Computed values

* In2GaPBi2 [P3m1, #156]: GGA-PBEsol (remark: metallic, and in good metals electrons carry most of the heat; the lattice part leaves out scattering by electrons, so may be too high) lowest Γ-point phonon frequency excluding acoustic modes (imaginary reported as negative) 23.13 cm⁻¹, average lattice thermal conductivity at 300 K 2.264 W/m·K, lattice thermal conductivity perpendicular to the c axis at 300 K 2.575 W/m·K, direction-averaged lattice contribution to the thermal conductivity at 300 K with every element isotopically pure 2.267 W/m·K